Calculated properties

Task: estimate the r2SCAN result for Cl1 F3 Ge2 (P2₁2₁2₁).
Answer: net spin moment 0.0 μB per atom

Q: What does BEEF-vdW give for tetragonal FeS?
A: The net spin moment is 0.0 μB per atom.